crystal  space group  system  functional  remark  result
C dangling bond (backed by three C) near the SiO<sub>2</sub>/diamond(111) interface  -  0.7 Å into the diamond from interface 1, total charge 0, reaction: C• + H2O → C-OH + H  r²SCAN  one path at one site in one model; an end point may not be fully relaxed; not checked against measurements  forward barrier 3.23 eV; reverse barrier 0.65 eV; reaction energy (final less initial state) 2.58 eV
InGaZnO<sub>4</sub> with an amorphous structure  -  O atom (neighbours In at 2.06 Å (which has 4 O), In at 2.07 Å (4 O), In at 2.17 Å (6 O); 2.48 Å from the defect) at an O vacancy (charge +2; the missing O was bonded to 3 In; nearest metals In at 2.1 Å, In at 2.2 Å, In at 2.4 Å, Ga at 3.2 Å and In at 3.3 Å)  HSE06 on r2SCAN geometries  such values missed their lab check; a learned potential made the glass  quadrupole coupling C_Q of ¹⁷O 7.10 MHz; field-gradient asymmetry η 0.21
isolated Ta adatom on Al(111) under 1.5% biaxial compressive strain  -  -  RPBE  not checked against measurements  hopping diffusion barrier in the easiest direction 0.098 eV
HCOOH* → HCO* + OH* on CO-precovered Rh(211) (9.4 CO/nm²)  -  1.07 nm² surface supercell  RPBE//rev-vdW-DF2  the reactant is unbound in this method, so this means little  activation barrier from the adsorbed reactant 2.51 eV
Ir  Fm-3m  adsorbed atomic F on the (111) surface, unreconstructed, with the B step (close-packed, with a triangular microfacet), on the vicinal (332) surface with terraces 12.5 Å wide, one F per 8.1 Å of step, with F at the step, bonded to 1 Ir of the step's edge  GGA-PBEsol  -  height above the unrelaxed step edge 1.61 Å; offset from the unrelaxed step edge towards the lower terrace 0.88 Å; shortest F-Ir distance 1.92 Å
the aqueous cleavage of the Sn-O bond of Sn(OH)-OSnOH (a cluster model of SnO) by acid hydrolysis with H3O⁺  -  3 further explicit waters, etchant at 1 mol/L, hydrolysis  ωB97M-V/SMD//B3LYP-D4  this method missed its lab check; includes the metal's uptake of water; the metal may hold too few waters; forms with a further bridge, which can be much lower, were left out  electronic energy of the reactant complex relative to the separated reactants -183.1 kJ/mol; electronic energy of the product complex relative to the separated reactants -162.8 kJ/mol
amorphous In-Ga-Zn oxide (In:Ga:Zn = 1:1:2)  -  Zn atom (neighbours O at 1.87, 1.90 and 1.96 Å; nearest metal In at 2.80 Å; 2.21 Å from the defect) at an O vacancy with one H 3.1 Å away (charge 0; as H on metal; the missing O was bonded to 2 Ga and 1 Zn; the metals nearest to the vacant site are In at 1.9 Å, Zn at 2.2 Å, Ga at 2.7 Å, In at 3.0 Å and Ga at 3.1 Å)  LAK on r2SCAN geometries  not checked against measurements; a learned potential made the glass; it may ionize in a larger cell; the isotropic part lacks core polarization; this form is never the stable one in HSE06  isotropic ⁶⁷Zn hyperfine coupling 48.9 MHz; principal ⁶⁷Zn hyperfine value (smallest in size) 42.7 MHz; principal ⁶⁷Zn hyperfine value (middle in size) 44.1 MHz; principal ⁶⁷Zn hyperfine value (largest in size) 60.0 MHz
beta-silicon nitride  -  C–Ge defect pair (C<sub>N</sub>–Ge<sub>Si</sub>), ground-state configuration in each charge state  DD-r2SCAN  not checked against measurements  relaxation volume (charge 0) 7.8 Å³